Calculated properties

hybrid DFT (HSE06) gives KScTe2 (P63/mmc) a lowest q = 0 optical phonon frequency ν$_{opt}$ (minus sign if imaginary) of 30.07 cm^-1.
HSE12s predicts that Mg2Sc2Cu3Zn (P-4m2) has an atomic volume of 17.0 A^3/atom.
DFT (LDA) gives MgY2Al (Fm-3m) a C$_{44}$ of 63.28 GPa, a VRH Poisson's ratio of 0.243, a speed of sound (longitudinal, polycrystalline) of 5.259 km/s, a polycrystalline transverse sound velocity of 3.064 km/s and a θ$_D$ from the mean sound velocity of 353.8 K.
PET-OMat-S (machine-learned potential) gives YCuMnGe$_2$ (No. 119) (remark: without LO-TO splitting) an ω$_{max}$(Γ) of 254 cm^-1.
BLYP predicts that YMgLa$_2$ (No. 225) has a calculated energy gap of 0.00 eV.
DFT (LDA) gives Mn$_2$FeNi (No. 25) (at 4 gigapascals) a lowest q = 0 optical phonon frequency ν$_{opt}$ (minus sign if imaginary) of 154.5 cm^-1.
r2SCAN+SOC gives Zn$_3$Te$_2$Se (No. 71) a ΔE$_f$ of -0.31 eV per atom.
DFT (LDA) predicts that Cs3P (P6/mmm) has an atomic volume of 57.2 A^3/atom.